Simulation summary

Crystal	Case	Method	Tungsten–oxygen separation along the bond to the leaving group [Å]	new W–Cl bond length [Å]	Angle between the newly formed bond and the leaving-group bond [deg]
aqueous W–O cleavage intermediate of WO2(OH)-OWO2OH (cluster model for WO3) with Cl⁻ as the attacking species	3 further explicit waters, etchant at 1 mol/L, a path on which the metal first binds the new group; at this point: with the bond whole and a new group other than water on the metal	B3LYP-D4/C-PCM	1.908	2.739	81